First-principles data

crystal & space group & theory & result \\
\hline
Al2CoSn & P63/mmc & r²SCAN & formation energy from the elements 0.0 eV per atom \\
RbRhS$_{2}$ & R3m & BEEF-vdW & Debye temperature (elastic) 309.2 K \\